When a surface Ir atom (bonded to 9 Ir, and to Zn of the adsorbate; level with the adsorbate-free surface's top heavy atom; one of 3 alike) beside reacted ZnEt2 (split into C2H5Zn (on Ir) and C2H5 (on Ir)) on pristine Ir(111) (adsorbate coverage of 0.98 per nm²) is calculated with RPBE ΔSCF on r2SCAN+rVV10 geometries (remark: its lab check passed, but had no case like this; other products may be lower), the EB(Ir 4f7/2) (EF = 0, calibrated to one experimental line) is 60.33 eV and the ΔBE(Ir 4f7/2) vs. the substrate peak is -0.48 eV.